| Formula | Symmetry | Case | Functional | Remark | Formation energy E_f [eV] |
|---|---|---|---|---|---|
| Al1 Ba4 Zn1 | P4/mmm | neutral antisite Al on the Zn sublattice, 24-atom cell, chemical potentials of the pure elements | HSE06 | doubtful: it includes the strain energy of another functional's geometry | 0.01 |
| As3 Ga4 In3 P4 | R3m | neutral In vacancy (next to 3 As and 1 P), 42-atom cell, chemical potentials of the pure elements | r2SCAN | - | 3.13 |
| Ba1 P2 Pt2 Y1 | P-3m1 | neutral Y vacancy, 24-atom cell, chemical potentials of the pure elements | PBEsol | - | 5.26 |
| Ga4 Pt3 Y1 | P4/mmm | neutral Pt vacancy (8-fold site), 32-atom cell, chemical potentials of the pure elements | MACE-MPA-0 (machine-learned potential) | - | 2.08 |
| ordered Zr0.5Ti0.5NbN2 | P3m1 | neutral N vacancy (next to 3 Nb and 3 Zr), 32-atom cell, chemical potentials of the pure elements | r2SCAN | - | 3.40 |
| InB3N4 | P3m1 | neutral B vacancy (site 2 of 3), 32-atom cell, from the pure elements | r2SCAN+D4 | - | 6.59 |
| Al5 As2 In2 P5 | R3m | neutral Al vacancy (site 5 of 5), 42-atom cell, chemical potentials of the pure elements | r2SCAN | - | 5.29 |
| KFeMo2O8 | P-3 | neutral Fe-on-Mo antisite, 36-atom cell, from the pure elements | r2SCAN+rVV10 | - | 5.48 |
| Ag1 I2 Rb1 | I-4m2 | neutral Ag vacancy, 36-atom cell, chemical potentials of the pure elements | r2SCAN | - | 1.23 |
| Pd3 Pt2 | I4/mmm | neutral Pd vacancy (next to 4 Pd and 8 Pt), Pd-rich limit, 25-atom supercell | MACE-MPA-0 (machine-learned potential) | - | 1.17 |
| Co6 Cu1 Ti5 | C2/m | neutral Co vacancy (14-fold site), 24-atom cell, chemical potentials of the pure elements | LDA | doubtful: it includes the strain energy of another functional's geometry | 1.56 |
| Sr2AuZn4Sn3 | P-4m2 | neutral Sr vacancy, 30-atom cell, from the pure elements | PET-OMat-S (machine-learned potential) | - | 2.50 |
| VAu4 | Fmmm | neutral H interstitial, 30-atom cell, V-rich | r2SCAN | - | 0.91 |
| ordered Ga0.25Al0.75Sb | Pm | neutral Al vacancy (site 1 of 3), 32-atom cell, chemical potentials of the pure elements | PBEsol | - | 2.34 |
| ScPtPdNi | Pmmm | neutral Ni vacancy, 32-atom cell, from the pure elements | r2SCAN | - | 1.19 |
| Hf4 In5 Sc1 | P4/mmm | neutral antisite Hf on the In sublattice (site 3 of 3), 40-atom cell, chemical potentials of the pure elements | PBEsol | - | 0.27 |
| Al1 As1 N2 Ti4 | P-6m2 | neutral Al self-interstitial, 32-atom cell, chemical potentials of the pure elements | SG4 | doubtful: it includes the strain energy of another functional's geometry | 1.95 |
| Ga1 Ir2 Zn2 | P4/mbm | neutral Zn vacancy, 30-atom cell, chemical potentials of the pure elements | HSE06 | doubtful: it includes the strain energy of another functional's geometry | 1.82 |
| Fe1 Mo4 Ta5 | P4/mmm | neutral Mo vacancy (8-fold site), 40-atom cell, chemical potentials of the pure elements | PET-OMat-S (machine-learned potential) | - | 3.08 |
| TiClI2 | Ama2 | neutral Ti vacancy, 32-atom cell, from the pure elements | rVV10 | doubtful | 1.92 |
| ordered Pb3CdSe0.5Te3.5 | Pm | neutral Pb vacancy (site 1 of 6), 32-atom cell, chemical potentials of the pure elements | HSE06 | doubtful: it includes the strain energy of another functional's geometry | 2.24 |
| Nb5Pt3O | P63/mcm | neutral Pt-on-Nb antisite (8-fold site), 36-atom cell, from the pure elements | LDA | doubtful: it includes the strain energy of another functional's geometry | 0.52 |
| Ge3 La8 Se5 | R-3m | neutral Se vacancy (site 3 of 3), 32-atom cell, chemical potentials of the pure elements | PBEsol | - | 4.61 |
| Bi1 Y5 Zn2 | I4/mcm | neutral antisite Zn on the Y sublattice (14-fold site), 32-atom cell, chemical potentials of the pure elements | PET-OMat-S (machine-learned potential) | - | 0.46 |
| GaB4P5 | R3m | neutral H interstitial, 30-atom cell, from the pure elements | r2SCAN+D3(BJ) | - | 1.84 |
| Al6 As1 N1 P4 | Pm | neutral antisite N on the P sublattice (site 1 of 4), 24-atom cell, chemical potentials of the pure elements | PBEsol | - | 0.12 |
| LaRh2NiGa4 | R-3m | neutral Ga-on-Ni antisite, 32-atom cell, from the pure elements | r2SCAN | - | 1.65 |
| Co2 Cu1 Ni1 | P3m1 | neutral antisite Ni on the Cu sublattice, 36-atom cell, chemical potentials of the pure elements | SCAN+rVV10 | doubtful: it includes the strain energy of another functional's geometry | -0.10 |
| Mo2 Se8 Ti1 W1 | Pmm2 | neutral Mo self-interstitial, 24-atom cell, chemical potentials of the pure elements | r2SCAN | doubtful: it includes the strain energy of another functional's geometry | 3.08 |
| Mo1 S3 Se1 Ta1 | P-3m1 | neutral antisite Ta on the Mo sublattice, 36-atom cell, chemical potentials of the pure elements | BEEF-vdW | doubtful: it includes the strain energy of another functional's geometry | -0.69 |
| FeCoAs4 | P2/m | neutral As vacancy (next to 1 As, 2 Co and 1 Fe), 24-atom cell, from the pure elements | PBEsol | - | 2.80 |
| C1 Co1 Rh1 Y2 | P4/mmm | neutral antisite Rh on the Co sublattice, 30-atom cell, chemical potentials of the pure elements | MS1 | doubtful: it includes the strain energy of another functional's geometry | -0.27 |